crystal, case, functional, remark, enthalpy at 298 K relative to the separated reactants [kJ/mol]
the product complex of the gas-phase silylation Ni(CH2CHCH2)Cp + SiH4 → Ni(SiH3)Cp + CH3CHCH2, singlet, PBE0-D3(BJ)//ωB97X-D3(BJ), not checked against measurements, -70.5
reactant complex of the gas-phase reaction Hf(N(CH3)2)4 + SiH3NHSiH3 → Hf(N(SiH3)2)(N(CH3)2)3 + HN(CH3)2, singlet; second reactant: a molecular model of an imide bridge; surface modeled: silicon nitride, PW6B95-D3(BJ)//ωB97X-D3(BJ), not checked against measurements, -46.7
prereaction complex for the addition MoO2F2(g) + HCHO(g) → Mo(HCOO)(OH)F2(g), S = 0, r2SCAN-D4//ωB97X-D3(BJ), not checked against measurements, -46.1
ZrClF3···Al(CH3)2F product complex formed by gas-phase ligand exchange between ZrF4 and Al(CH3)2Cl, S = 0, PW6B95-D3(BJ)//ωB97X-D3(BJ), not checked against measurements, -141.4
gas-phase adduct of ScCl3 with SiH3N(CH3)2 preceding ligand exchange to Sc(N(CH3)2)Cl2 and SiH3Cl, S = 0, r2SCAN-D4//ωB97X-D3(BJ), not checked against measurements, -148.9
AlH(CH3)2···BH2CH3 product complex formed by gas-phase ligand exchange between Al(CH3)3 and BH3, S = 0, ωB97M-V//ωB97X-D3(BJ), not checked against measurements, -154.0
the product complex of the gas-phase ligand exchange HfF4 + AlH3 → HfHF3 + AlH2F, singlet, PBE0-D3(BJ)//ωB97X-D3(BJ), not checked against measurements, -109.0
product complex of the gas-phase reaction Si(CH3)3(N(CH3)2) + Si(O)(OSiH3)3 → Si(CH2)(CH3)2(N(CH3)2) + Si(OH)(OSiH3)3, "doublet; second reactant: a molecular model of a non-bridging oxygen, which is an Si-O radical; surface modeled: silica", PBE0-D3(BJ)//ωB97X-D3(BJ), not checked against measurements, -139.1
intermediate of the gas-phase reaction Si(CH3)3(N(CH3)2) + Si(NH2)4 → Si(CH3)3(NH2) + Si(NH2)3(N(CH3)2), "singlet, with both the old and the new bonds; second reactant: a molecular model of an amino group; surface modeled: silicon nitride", ωB97M-V//ωB97X-D3(BJ), not checked against measurements, 95.8
the reactant complex of the gas-phase addition MoOCl4 + NH3 → Mo(NH2)(OH)Cl4, singlet, r2SCAN-D4//ωB97X-D3(BJ), not checked against measurements, -58.5
intermediate in the gas-phase ligand-exchange reaction WCl5 + AlH3 → WHCl4 + AlH2Cl, "doublet, with both the old and the new bonds, off the path", PBE0-D3(BJ)//ωB97X-D3(BJ) (ωB97X-V for some structures), not checked against measurements; strong spin-orbit coupling is left out, -148.4
the product complex of the gas-phase abstraction WCl6 + CH3 → WCl5 + CH3Cl, doublet, ωB97M-V//ωB97X-D3(BJ), not checked against measurements; strong spin-orbit coupling is left out, -192.4
complexed product pair [SiCl2(OH)(CH2CH2CH3)···SiCl(OSiH3)3] from the reaction of SiCl3(CH2CH2CH3) with Si(OH)(OSiH3)3 in the gas phase, singlet; second reactant: a molecular model of a lone silanol; surface modeled: silica, PW6B95-D3(BJ)//ωB97X-D3(BJ), not checked against measurements, -37.4
reactant complex of the gas-phase oxygen transfer MoCp2 + N2O → MoOCp2 + N2, multiplicity = 3, PBE0-D3(BJ)//ωB97X-D3(BJ), not checked against measurements, -11.2
MoCl5···Si(OCH3)(OSiH3)3 reactant complex leading to Mo(OSi(OSiH3)3)Cl4 and CH3Cl in the gas phase, doublet; second reactant: a molecular model of a methoxy group; surface modeled: silica, ωB97M-V//ωB97X-D3(BJ), not checked against measurements, -66.0
reactant complex of the gas-phase oxidative addition Rh(C2H4)Cp + HI → RhH(C2H4)CpI, S = 0, PW6B95-D3(BJ)//ωB97X-D3(BJ), not checked against measurements, -71.0
intermediate in the gas-phase ligand-exchange reaction VOCl3 + BH3 → VH(O)Cl2 + BH2Cl, "spin multiplicity 1, containing both the breaking and the forming bonds", PBE0-D3(BJ)//ωB97X-D3(BJ), not checked against measurements, -64.5
product complex in the InCl2 + SiH3Cl abstraction channel of the gas-phase InCl3 + SiH3 reaction, doublet spin state, ωB97M-V//ωB97X-D3(BJ), not checked against measurements, -130.1
intermediate of the gas-phase silylation Ir(C2H4)2Cp + SiH4 → Ir(C2H4)2(SiH3) + CpH, "singlet spin state, its reacting bonds limited to the old iridium–carbon and the new iridium–silicon", PW6B95-D3(BJ)//ωB97X-D3(BJ), not checked against measurements, 45.7
the reactant complex of the gas-phase abstraction Ta((CH3)3CN)(N(CH3)2)3 + H → Ta(CH3C(CH2)(CH3)N)(N(CH3)2)3 + H2, doublet, r2SCAN-D4//ωB97X-D3(BJ), not checked against measurements, -49.4
intermediate in the gas-phase ligand-exchange reaction NbCl5 + AlI3 → NbCl4I + AlClI2, "spin multiplicity 1, containing both the breaking and the forming bonds", PBE0-D3(BJ)//ωB97X-D3(BJ), not checked against measurements, -89.1
product complex of the gas-phase silylation Ir(C2H4)2Cp + SiH4 → Ir(C2H4)2(SiH3) + CpH, S = 0, r2SCAN-D4//ωB97X-D3(BJ), not checked against measurements, -23.2
product complex in the MoCl4 + SiH3Cl abstraction channel of the gas-phase MoCl5 + SiH3 reaction, multiplicity = 3, PBE0-D3(BJ)//ωB97X-D3(BJ), not checked against measurements, -286.3
intermediate in the gas-phase ligand-exchange reaction NbBr5 + AlCl3 → NbBr4Cl + AlBrCl2, "spin multiplicity 1, containing both the breaking and the forming bonds", ωB97M-V//ωB97X-D3(BJ), not checked against measurements, -95.1